Simulation summary

Compound	Functional	Remark	Nearest-neighbor W distance at the saddle point of the minimum-barrier hop [Å]	Adatom height at the transition state of the easiest hop, relative to the clean surface's outermost atom [Å]	Bader charge at the saddle point of the lowest-barrier hop [e]	Adatom local spin magnetic moment, magnitude, by Hirshfeld analysis at the saddle of the minimum-barrier hop [Bohr magnetons]
W adatom (single) on W(110), top layer W_3Sn in composition	r2SCAN+rVV10	the added element's arrangement is assumed	2.27	1.35	-0.02	0.89